First-principles data

YLu (space group P-3m1), 4 + 4 superlattice
functional: MACE-MPA-0 (machine-learned potential)
volume: 30.7 Å^3/atom

TiCrAu10 (space group Pmma), 2 + 2 superlattice
functional: r2SCAN meta-GGA
ρ: 16.56 g/cm3
mean nearest-neighbour (NN) spacing: 2.837 Å
unit cell dimension a: 12.34 Å
b-axis length: 4.006 Å
unit-cell edge length c: 8.393 Å
average distance between Cr and its 12 nearest neighbours: 2.891 Å

ZrHfPb2O6 (space group Amm2), superlattice with 1/1 periodicity
functional: DFT (PBEsol)
reciprocal of the direction-averaged inverse hole effective mass: 0.570 m_0

Te2Se, sheet, two layers, parallel, Te over Se
functional: rVV10
remark: doubtful
electron affinity χ: 5.55 eV

PdLaGe2 (space group Cmcm)
functional: DFT (PBEsol)
calculated electronic band gap: 0.00 eV

SiP, freestanding sheet, 180°-twisted bilayer with P in the hollow position
functional: r2SCAN+D3(BJ)
adhesion energy between the two layers: 0.293 J m⁻²

HgZnAg2Pd4 (space group Pmma), superlattice with 2/2 periodicity
functional: r2SCAN meta-GGA
average distance between Hg and its 8 nearest neighbours: 2.760 Å

Mg2Ga2S5, sheet, two layers, turned 180°, S over S
functional: r2SCAN+D3(BJ)
electron affinity χ: 3.83 eV

GaTeSiAs, freestanding sheet, two monolayers stacked with a 180° twist, tellurium above silicon
functional: HSE12
calculated minimum vertical band gap: 1.703 eV

HgSnSe2, freestanding sheet, 2L, θ = 0°, Se-over-hollow registry
functional: HSE06+D3(BJ)
remark: doubtful
ionisation energy: 4.31 eV

Y2Co3RuSi4 (space group P-4m2)
functional: DFT (PBEsol)
ρ: 6.380 g/cm3
mean nearest-neighbour (NN) spacing: 2.430 Å
unit cell dimension a: 3.915 Å
unit-cell edge length c: 9.645 Å
average distance between Si and its 5 nearest neighbours: 2.321 Å

BiHg2SbAs2 (space group Pm), superlattice with 1/1 periodicity
functional: PET-OMAD-S (machine-learned potential)
bulk elastic modulus: 24 GPa

PtAg3 (space group Pm-3m)
functional: r2SCAN meta-GGA
remark: doubtful
average DOS within approximately ±0.4 eV of the Fermi level: 0.258 states/eV per atom

Al4Rh (space group I4/m)
functional: MS2
remark: doubtful: the average over energy may be far from the value at the Fermi level itself, and can even change the other way
average DOS within approximately ±0.4 eV of the Fermi level: 0.364 states/eV per atom

CoPdMnNi (space group R3m), 1 + 1 superlattice
functional: r2SCAN meta-GGA
magnetic moment: 1.70 μ_B/atom

ordered Sr0.5Ca0.5O (space group R-3m), superlattice with 1/1 periodicity
functional: AM05
reciprocal of the direction-averaged inverse hole effective mass: 0.837 m_0
Voigt–Reuss–Hill shear modulus: 67.59 GPa
VRH-averaged elastic modulus E: 165.6 GPa
νH: 0.225
longitudinal sound speed in the polycrystalline material: 6.645 km s⁻¹
transverse elastic wave velocity in the polycrystal: 3.959 km s⁻¹